With harmonic transition-state theory on optB88-vdW//rev-vdW-DF2, we obtain for CH3CH2CH2C* → CH3CH2CHC* + H* on Al/Cu-terminated η2-CuAl(001) (axes b < c < a) (remark: the same calculation in rev-vdW-DF2 missed its lab check on barriers) a log10(kf/s⁻¹) at 200 °C of 2.5, a log10(kf/s⁻¹) at 300 °C of 4.4, a log10(kf/s⁻¹) at 400 °C of 5.7 and a lg(k_rev/s⁻¹) at 300 °C, site-normalised, unit coverages of 7.1.
Calculations on WCl6(ads) → WCl5(ads) + Cl(ads) on Si-terminated tetragonal WSi2(112), N(CH3)2-precovered at 3.2 nm⁻² (supercell area of 1.24 nm²) with harmonic transition-state theory on rev-vdW-DF2 (remark: this method missed its lab check on clean surfaces' barriers; it may split as it lands; may be too fast, as any rise to the separated fragments isn't counted) yield a log10(kf/s⁻¹) at 200 °C of 11.6, a log10(kf/s⁻¹) at 300 °C of 11.8 and a log10(kf/s⁻¹) at 400 °C of 11.9.
With harmonic transition-state theory on optB88-vdW//rev-vdW-DF2, we obtain for N2H4* → 2 NH2* on CO-precovered Rh(111) (9.9 CO/nm²) (supercell area of 1.01 nm²) (remark: the same calculation in rev-vdW-DF2 missed its lab check on clean surfaces' barriers) a log10(kf/s⁻¹) at 200 °C of 3.2, a log10(kf/s⁻¹) at 300 °C of 5.1, a log10(kf/s⁻¹) at 400 °C of 6.4 and a lg(k_rev/s⁻¹) at 300 °C, site-normalised, unit coverages of 1.5.
With harmonic transition-state theory on r²SCAN+rVV10//rev-vdW-DF2, we obtain for the reaction Ru(cymene)(chd)* → Ru(cyclo[CH2CHCHCHCHCH])(cymene)* + H* on Ru(10-15) precovered with 5.9 O per nm² (1.69 nm² cell, chd: 1,3-cyclohexadiene, cymene: p-cymene) (remark: the same calculation in rev-vdW-DF2 missed its lab check on clean surfaces' barriers; the layer rearranges into a higher form than its reference, and a lower one may exist; an adsorbate's ring lies on the surface, and has nearly left its metal; an adsorbed state may be short-lived; it may split as it lands; the barrier may be far too high, as the path may not begin at the reactant's lowest pose; the search may have missed a lower arrangement of the layer; may be too fast, as any rise to the separated fragments isn't counted) a log10(kf/s⁻¹) at 200 °C of 5.9, a log10(kf/s⁻¹) at 300 °C of 7.3 and a log10(kf/s⁻¹) at 400 °C of 8.2.
With harmonic transition-state theory on optB88-vdW//rev-vdW-DF2, we obtain for Al(CH3)3* → Al(CH3)2* + CH3* on F-precovered, Al-terminated RuAl(100) (14.9 F/nm²) (supercell area of 1.07 nm²) (remark: the same calculation in rev-vdW-DF2 missed its lab check on clean surfaces' barriers; the surface itself rearranges) a log10(kf/s⁻¹) at 200 °C of 5.6, a log10(kf/s⁻¹) at 300 °C of 6.6, a log10(kf/s⁻¹) at 400 °C of 7.2 and a lg(k_rev/s⁻¹) at 300 °C, site-normalised, unit coverages of 2.8.
Calculations on AlHCl(ads) → AlCl(ads) + H(ads) on Al-terminated NiAl(100) with harmonic transition-state theory on rev-vdW-DF2 (remark: this method missed its lab check on barriers) yield a log10(kf/s⁻¹) at 200 °C of 9.6, a log10(kf/s⁻¹) at 300 °C of 10.3, a log10(kf/s⁻¹) at 400 °C of 10.7 and a lg(k_rev/s⁻¹) at 300 °C, site-normalised, unit coverages of 7.5.
Calculations on the reaction Ir(C2H4)2(acac)* → Ir(C2H4)2* + acac* on Ir(111) precovered with 5.6 NH per nm² (1.61 nm² cell, acac: acetylacetonate) with harmonic transition-state theory on rev-vdW-DF2 (remark: this method missed its lab check on clean surfaces' barriers; the layer has a lower arrangement that the search missed; the search may have missed a lower arrangement of the layer; may be too fast, as any rise to the separated fragments isn't counted) yield a log10(kf/s⁻¹) at 200 °C of 8.9, a log10(kf/s⁻¹) at 300 °C of 9.7, a log10(kf/s⁻¹) at 400 °C of 10.3 and a log10 of the reactive uptake coefficient at 300 °C, excluding site blocking by the layer of -0.1.
With harmonic transition-state theory on r²SCAN+rVV10//rev-vdW-DF2, we obtain for Ta(CH3)3Cl* → Ta(CH3)2Cl* + CH3* on Al-terminated Al3Ta(110) with 2.9 C2H5 nm⁻² preadsorbed (supercell area of 1.4 nm²) (remark: the same calculation in rev-vdW-DF2 missed its lab check on clean surfaces' barriers; the saddle has no imaginary mode on a rigid slab) a log10(kf/s⁻¹) at 200 °C of 2.8, a log10(kf/s⁻¹) at 300 °C of 4.7, a log10(kf/s⁻¹) at 400 °C of 6.1 and a lg(k_rev/s⁻¹) at 300 °C, site-normalised, unit coverages of 4.1.
With harmonic transition-state theory on optB88-vdW//rev-vdW-DF2, we obtain for the reaction Hf(NH3)Cp2Cl2* → Hf(NH3)Cp2Cl* + Cl* on Hf/N-terminated HfN(100) (remark: the same calculation in rev-vdW-DF2 missed its lab check on barriers; no saddle, as the path falls straight to the products) a log10(kf/s⁻¹) at 200 °C of 9.6, a log10(kf/s⁻¹) at 300 °C of 10.3, a log10(kf/s⁻¹) at 400 °C of 10.7 and a lg(k_rev/s⁻¹) at 300 °C, site-normalised, unit coverages of 5.8.
Calculations on the reaction NiCl2* + SiH3* → NiCl* + SiH3Cl* on Ni/Si-terminated NiSi(010) (axes b < a < c) with harmonic transition-state theory on optB88-vdW//rev-vdW-DF2 (remark: the same calculation in rev-vdW-DF2 missed its lab check on barriers; a pose with a barely broken bond is lower) yield a log10 of the forward rate constant in site⁻¹ s⁻¹ at 200 °C and unit coverages of 7.7, a log10 of the forward rate constant in site⁻¹ s⁻¹ at 300 °C and unit coverages of 8.4 and a log10 of the forward rate constant in site⁻¹ s⁻¹ at 400 °C and unit coverages of 8.9.
With harmonic transition-state theory on RPBE//rev-vdW-DF2, we obtain for the surface reaction CH3C(N)NCH2O(ads) + O(ads) → CH3C(N)NCHO(ads) + OH(ads) on Cu(111) a log10 of the forward rate constant in site⁻¹ s⁻¹ at 200 °C and unit coverages of 5.0, a log10 of the forward rate constant in site⁻¹ s⁻¹ at 300 °C and unit coverages of 6.4, a log10 of the forward rate constant in site⁻¹ s⁻¹ at 400 °C and unit coverages of 7.4 and a lg(k_rev/s⁻¹) at 300 °C, site-normalised, unit coverages of -4.5.
Calculations on Mo(CH2CHCHCH2)3* → Mo(CH2CHCHCH2)2(CH2CHCCH2)* + H* on Mo(110) with harmonic transition-state theory on rev-vdW-DF2 (remark: this method missed its lab check on barriers; the barrier may be far too high, as the path may not begin at the reactant's lowest pose) yield a log10(kf/s⁻¹) at 200 °C of 5.5, a log10(kf/s⁻¹) at 300 °C of 7.1 and a log10(kf/s⁻¹) at 400 °C of 8.1.
Calculations on the reaction Ti(N(CH3)2)3(Cp)* → Ti(CH3NCH2)(N(CH3)2)2(Cp)* + H* on Si-terminated C54-TiSi2(111) precovered with 3.3 N(CH3)2 per nm² (1.82 nm² cell) with harmonic transition-state theory on rev-vdW-DF2 (remark: this method missed its lab check on clean surfaces' barriers; the surface itself rearranges; may be too fast, as any rise to the separated fragments isn't counted) yield a log10(kf/s⁻¹) at 200 °C of -1.7, a log10(kf/s⁻¹) at 300 °C of 0.8, a log10(kf/s⁻¹) at 400 °C of 2.5 and a log10 of the reactive uptake coefficient at 300 °C, excluding site blocking by the layer of -12.0.
Calculations on decomposition of adsorbed CHCHCHCHC to adsorbed CHCHCHC and adsorbed CH on the Pt(111) surface with harmonic transition-state theory on RPBE//rev-vdW-DF2 yield a log10(kf/s⁻¹) at 200 °C of 1.2, a log10(kf/s⁻¹) at 300 °C of 3.3, a log10(kf/s⁻¹) at 400 °C of 4.9 and a lg(k_rev/s⁻¹) at 300 °C, site-normalised, unit coverages of 0.9.
With harmonic transition-state theory on rev-vdW-DF2, we obtain for the reaction SiBr2Cl2* → SiBrCl2* + Br* on Mo/Si-terminated tetragonal MoSi2(110) (remark: this method missed its lab check on barriers; the saddle has no imaginary mode on a rigid slab; the barrier may be too low, as DFT didn't follow the whole path) a log10(kf/s⁻¹) at 200 °C of 9.4, a log10(kf/s⁻¹) at 300 °C of 10.0, a log10(kf/s⁻¹) at 400 °C of 10.4, a lg(k_rev/s⁻¹) at 300 °C, site-normalised, unit coverages of 5.1 and a log10 of the probability of reaction per surface impingement from the gas at 300 °C of 0.0.
Calculations on the reaction Si3H8* → SiH3SiHSiH3* + H* on Si-terminated CoSi2(111) precovered with 3.6 CO per nm² (1.12 nm² cell) with harmonic transition-state theory on rev-vdW-DF2 (remark: this method missed its lab check on clean surfaces' barriers) yield a log10(kf/s⁻¹) at 200 °C of 7.4, a log10(kf/s⁻¹) at 300 °C of 8.2 and a log10(kf/s⁻¹) at 400 °C of 8.8.
With harmonic transition-state theory on rev-vdW-DF2, we obtain for the reaction Si2Cl6* → 2 SiCl3* on Si-terminated IrSi(011) (axes b < a < c) precovered with 3.8 PF3 per nm² (supercell area of 1.57 nm²) (remark: this method missed its lab check on clean surfaces' barriers; only an estimate, as no saddle converged; may be too fast, as any rise to the separated fragments isn't counted) a log10(kf/s⁻¹) at 200 °C of -11.5, a log10(kf/s⁻¹) at 300 °C of -7.4, a log10(kf/s⁻¹) at 400 °C of -4.5 and a log10 of the reactive uptake coefficient at 300 °C, excluding site blocking by the layer of -20.4.
Calculations on the reaction AlH3(N(CH3)3)* → AlH3* + N(CH3)3* on Al/Co-terminated CoAl(110) precovered with 14.3 Al per nm² (supercell area of 0.91 nm²) with harmonic transition-state theory on RPBE//rev-vdW-DF2 (remark: may be too fast, as any rise to the separated fragments isn't counted) yield a log10(kf/s⁻¹) at 200 °C of 8.2, a log10(kf/s⁻¹) at 300 °C of 9.3, a log10(kf/s⁻¹) at 400 °C of 10.0 and a log10 of the probability of reaction per surface impingement from the gas at 300 °C of -0.5.